Crystal; Space group; Method; Strain at the best simple match to GaAs(001) that keeps its symmetry [%]
Fe8Co5B2; I41/amd; r2SCAN; 1.1